Simulation summary

[PBEsol] Al1 Au4 Ga3 Te8 (P1), constrained to the Ag4AlGa3Te8 lattice: mean nearest-neighbor separation = 2.649 Å, average nearest-neighbor distance at the 5-coordinate Au site = 2.920 Å
[r²SCAN+D3(BJ)] Sn2HfSe5S (Cm), on the lattice of Sn2PtSe5S: mean nearest-neighbor separation = 2.637 Å, average nearest-neighbor distance at the 6-coordinate Hf site = 2.630 Å
[r²SCAN] Ba2Sr2LiZn (Amm2), on the lattice of Ba2Ca2LiZn: mean nearest-neighbor separation = 3.298 Å, average nearest-neighbor distance at the 6-coordinate Sr site = 3.375 Å
[r²SCAN] P1 Sb5 Sc6 (C2/m), constrained to the Sc6PAs5 lattice: mean nearest-neighbor separation = 2.647 Å, average nearest-neighbor distance at the 6-coordinate Sb site = 2.761 Å
[r²SCAN] fcc Ir (Fm-3m), +4.5% shear strain between [110] and [001]: mean nearest-neighbor separation = 2.681 Å, shortest Ir–X distance (X in the first shell) = 2.681 Å, distance from Ir to its farthest first-shell neighbor = 2.767 Å
[PBEsol] Ga1 Mn2 Ta1 (P4/mmm), (001) biaxial strain, ε∥ = +3.6%, ε⊥ = 0: mean nearest-neighbor separation = 2.632 Å, shortest Ta–X distance (X in the first shell) = 2.632 Å, distance from Ta to its farthest first-shell neighbor = 3.151 Å
[PBEsol] Al1 Ni4 Sc2 Si3 (P-4m2), constrained to the Y2Ni4AlSi3 lattice: mean nearest-neighbor separation = 2.427 Å, average nearest-neighbor distance at the 16-coordinate Sc site = 3.044 Å
[r²SCAN] SbSeO (I4/mmm), on the lattice of SbSO: mean nearest-neighbor separation = 2.266 Å, mean radius of the first coordination shell around the selenium site = 2.283 Å